{"compound": "K₄HfCS₆(010)", "space_group": "Imm2, no. 44", "system": "5.7 Å film", "method": "GGA-PBEsol", "electron affinity [eV]": 2.16}
{"compound": "In4Te2SeS", "space_group": "Pm", "system": "sheet, 2 layers", "method": "HSE06@PBE", "remark": "doubtful", "electron affinity [eV]": 4.05}